Calculated properties

Crystal & Space group & System & Method & Remark & top zone-centre optical mode [1/cm] \\
\hline
Sn3Si5GeC3 & Cm & -3% biaxial strain in the (001) plane & r²SCAN & without LO-TO splitting & 730 \\
AgCuSc2Se4 & I-42m & - & GGA-PBEsol & without LO-TO splitting & 272 \\
H2InBr5 & P1 & - & rVV10 & without LO-TO splitting & 2222 \\
YRu2GeSi & I4mm & +1% biaxial strain in the (001) plane & GGA-PBEsol & without LO-TO splitting & 395 \\
chalcopyrite CuAlTe2 & - & - & r²SCAN & without LO-TO splitting & 319 \\
AgCu5 & P4/mmm & at 20 GPa & HSE06 & without LO-TO splitting & 286 \\
HfTa2Nb2 & C2/m & - & r²SCAN & without LO-TO splitting & 162 \\
Y3Ru2Au & P4/mmm & -1.5% uniaxial strain along [100] & r²SCAN & without LO-TO splitting & 211 \\
CaLaPtCu & P3m1 & - & PET-OMat-S (machine-learned potential) & without LO-TO splitting & 195 \\
MgCd2Zn3Se6 & P3m1 & - & GGA-PBEsol & without LO-TO splitting & 313 \\
TiCuZnIn & Pmmm & - & PET-OMAD-S (machine-learned potential) & without LO-TO splitting & 271 \\
CuGaAl & F-43m & - & GGA-PBEsol & without LO-TO splitting & 266 \\
ordered Ba0.5Sr0.5F & R-3m & - & BLYP & without LO-TO splitting & 272 \\
ordered Sc0.25In0.75N & P-43m & - & HISS & without LO-TO splitting & 652 \\
Al2BAs3 & P3m1 & - & GGA-PBEsol & without LO-TO splitting & 628 \\
Ba2BeN2 & I4/mmm & +0.75% uniaxial strain along [100] & PBEsol+D3(BJ) & without LO-TO splitting & 1209 \\
ordered GaP0.25Sb0.75 & P-4m2 & - & GGA-PBEsol & without LO-TO splitting & 309 \\
LaAu2Pb2 & I4/mmm & - & GGA-PBEsol & without LO-TO splitting & 145 \\
SnFe2I6 & C2/m & - & rVV10 & doubtful: the run may have ended in a false, metastable or unconverged electronic or spin state; without LO-TO splitting & 163 \\
YPdP & P63/mmc & +3% biaxial strain in the (0001) plane & r²SCAN & without LO-TO splitting & 264 \\
Cd2HgBe2Se5 & R3m & on the lattice of Cd2HgBe2S5 & GGA-PBEsol & without LO-TO splitting & 597 \\
HfThCl8 & I-4m2 & +0.5% biaxial strain in the (110) plane & GGA-PBEsol & without LO-TO splitting & 344 \\
Y3Ir2CuAl3 & P-62m & - & GGA-PBEsol & without LO-TO splitting & 289 \\
Sr2TeI2 & P-3m1 & +2% biaxial strain in the (0001) plane, other dimensions held & rVV10 & without LO-TO splitting & 142 \\